Computed values

| Crystal | Space group | System | Theory | Remark | Magnetic moment [μ_B/atom] | observed |
|---|---|---|---|---|---|---|
| MnPtSe4 | C2/m | - | PBEsol | - | 0.48 | - |
| Fe₇InN₂ | P4/mmm, #123 | - | HSE06 | - | 1.76 | - |
| NpAlGa | P63/mmc | - | HSE06 | - | 1.47 | - |
| Na2MnSnTe4 | P-4 | - | TASK | - | 0.00 | - |
| Mn4N | Pm-3m | -1.6% uniaxial strain along [111] | HSE06 | - | 3.07 | unstrained Mn4N (Pm-3m): saturation moment per atom 0.2 μB (0 K) |
| Sr₂CuWO₆ | C2/m, #12 | - | HSEsol | - | 0.10 | - |
| PdNi₂Cd | P4/mmm, #123 | - | v2-sregTM | - | 0.29 | - |
| Pd₂CoNi₄ | Imm2, #44 | fixed Fe₂CoNi₄ cell | HSE06 | - | 0.86 | - |
| NbWRu₂Co₂ | Imm2, #44 | - | HSE06 | - | 0.81 | - |
| Zn2SbNi3O8 | R-3m | - | PBEsol | not the ground state | 0.36 | - |
| VSn₂Se₆ | C2/m, #12 | +1% [010] uniaxial strain | rev-vdW-DF2 | - | 0.08 | - |
| FeAu | Pm3̄m, #221 | - | r2SCAN | not the ground state | 1.61 | - |
| Co₂PtNiN | P4/mmm, #123 | under 10 GPa pressure | LDA | - | 0.68 | - |
| TiNb₂Pb | P4₂/mmc, #131 | - | PBEsol | - | 0.00 | - |
| PbVS₃ | Cmc2₁, #36 | collinear AFM, moments changing sign from one (001) plane to the next | LDA | - | 0.00 | - |
| MnGa₂ | P4/mmm, #123 | - | PBEsol | - | 0.40 | - |
| Pd₂Ni | I4/mmm, #139 | collinear AFM, moments changing sign from one (110) plane to the next | HSE03 | doubtful: the run may have ended in a false, metastable or unconverged electronic or spin state | 0.00 | - |
| GdAgOS | P4/nmm, #129 | fixed GdAgOSe cell | optB86b-vdW+U | - | 1.75 | - |
| Na₃RuF₇ | Cm, #8 | fixed Ag₃RuF₇ cell | r2SCAN | - | 0.18 | - |
| L12 TiCo₃ | Pm3̄m, #221 | -0.75% [111] uniaxial strain | PBEsol | doubtful | 0.13 | - |
| Cr₂Ga₂S₅ | P6₃/mmc, #194 | - | r²SCAN+rVV10 | - | 0.88 | - |
| Mn₃Co₄Al | Fmmm, #69 | - | BEEF-vdW | - | 1.50 | - |
| Ba2RuCdO6 | Fm-3m | - | BEEF-vdW | - | 0.20 | - |
| FeIr₄Ni₄ | I4/mmm, #139 | fixed FeCo₄Ni₄ cell | PBEsol | - | 0.31 | - |
| V₂MoSe₄Te₂ | P3m1, #156 | fixed Ta₂MoSe₄Te₂ cell | r2SCAN | - | 0.23 | - |
| Li4Eu4GaSn3 | P63mc | - | PBE+U | - | 2.48 | - |
| MnRh₂WO₈ | P2/m, #10 | - | HSE06 | - | 0.25 | - |
| CaCrCl₆ | R3̄, #148 | - | HSE06 | - | 0.25 | - |
| FeCo9Pd2 | P3m1 | on the lattice of FeCo9Ni2 | HSE06 | doubtful: the cell isn't fully relaxed | 1.77 | - |
| Co₂FeSi | P4/mmm, #123 | - | PBEsol | - | 1.03 | Co2FeSi (L2_1, Fm-3m): saturation moment per atom 1.5 μB (ordered bulk samples) |
| Rb₂LiCrI₆ | P3̄m1, #164 | ε_biax = -2.25% in the (0001) plane | r2SCAN | - | 0.30 | - |
| Fe2Rh8Zn2SnPb3 | I4/mmm | +1.6% uniaxial strain along [001], other dimensions held | HSE06 | doubtful: the run may have ended in a false, metastable or unconverged electronic or spin state | 0.54 | - |